DFT results

## Pb2ZrCrO6 in Pmm2
PBE+U results
magnetic moment: 0.00 μB/atom